Computed values

LDA predicts that monoclinic ordered Mg0.5Zn0.5O (Pm, No. 6) has an energy relative to the Pna21 structure of 0.73 meV/atom.